Computed values

Compound & Symmetry & System & Method & Remark & Result \\
\hline
MgZn3Se4 & P-43m & Te substituting for Se, 1 in 16 & optB88-vdW & doubtful: it includes the strain energy of another functional's geometry & substitution energy E$_{sub}$ 0.83 eV \\
CrRu3 & Pmmn & - & MACE-MPA-0 (machine-learned potential) & - & formation energy per atom 0.01 eV/atom \\
Ge$_2$Bi$_2$Se$_5$ & - & bromine on the selenium site (BrSe) (next to 3 Bi) in a sheet, 5% Br substitution & TASK & doubtful: the cells may differ in a second way, such as a distortion that only some of them made, so their differences needn't come from the stated change & work function Φ 3.78 eV \\
tetragonal CaRh$_4$P$_3$ & P4/mmm & iron on the rhodium site (FeRh), 1 of 16 replaced & PBEsol & - & electronic density of states near the Fermi level (within about 0.4 eV) 0.354 states/eV per atom \\